{"formula": "KNaPuF6", "sg": "P-31c", "xc": "r2SCAN+U", "site moments (Pu) [μB]": 3.51}